Computed values

| Formula | Symmetry | System | Method | Remark | Result |
|---|---|---|---|---|---|
| Na3HCl2 | P-3m1, trigonal | - | DFT (PBEsol) | - | average volume per atom 19.6 A^3/atom |
| YTaN2 | R-3m | Lu substituting for Y, 1 in 7 | HSE06 hybrid DFT | - | density of states within about 0.4 eV of the Fermi energy 0.273 states/eV per atom |
| Rh2Ti2Y | I4/mmm, tetragonal | - | DFT (PBEsol) | - | calculated energy gap 0.00 eV |
| V2OF4 | P-1, triclinic | neutral point defect Vac_O, supercell of 28 atoms | r2SCAN+D3(BJ) | - | calculated gap between the highest occupied and lowest unoccupied levels 0.483 eV |
| anti-rutile Ti2N(101) slab | - | 7.7 Å thin film | SevenNet-l3i5 (machine-learned potential) | - | surface energy σ 1.75 J m⁻² |
| Sc3Cu3SiGe2 | P-62m | - | PET-OMAD-S (machine-learned potential) | without LO-TO splitting | highest-frequency Γ mode without LO–TO splitting 297 cm^-1 |
| stannite SnZnAg2S4 | - | point defect Cu_Ag, 1 out of 8 | DFT (PBEsol) | - | energy of substitution -0.35 eV |
| Cu2MgSiSTe3 | Cm, monoclinic | - | r2SCAN meta-GGA | - | bulk elastic modulus 58 GPa |
| TaIr2 | I41/amd | (001) surface, 12.0 Å film | HSE06 hybrid DFT | - | electron work function 5.04 eV |
| ScIn2AlN4 | Pm | - | PET-MAD-S 1.6 (machine-learned potential) | - | average volume per atom 13.9 A^3/atom |
| NiBaSi | Cmce, orthorhombic | - | DFT (PBEsol) | - | density of states within about 0.4 eV of the Fermi energy 0.669 states/eV per atom; G_H 23.51 GPa; Hill Young's modulus E_H 62.49 GPa; polycrystalline Poisson's ratio ν (Hill average) 0.329; polycrystalline longitudinal sound velocity 4.175 km/s; S-wave velocity of the polycrystalline material 2.107 km/s |
| Bi4Sc5Se | - | (001) thin film, around 15 Å in thickness, indices relative to the ordered structure's axes, outermost Bi exchanged for In | DFT-LDA | - | electron work function 4.53 eV |
| ZnRhMg | - | (001) thin film, around 14 Å in thickness, indices relative to the ordered structure's axes, outermost Mg exchanged for In | r2SCAN meta-GGA | - | density of states within about 0.2 eV of the Fermi energy 0.446 states/eV per atom |
| V5Nb(10-10) slab | P-3m1, trigonal | 14.8 Å thin film | SOGGA | - | electron work function 3.86 eV |
| In2Ga5P3Sb4 | R3m | - | DFT (PBEsol) | - | enthalpy of formation -0.16 eV atom⁻¹ |
| Mo3TaGe4Si4 | Pm, monoclinic | point defect As_Si (next to 3 Ge, 3 Mo, 2 Si and 2 Ta), 1 out of 8 | HSE06 hybrid DFT | - | density of states within about 0.4 eV of the Fermi energy 0.126 states/eV per atom |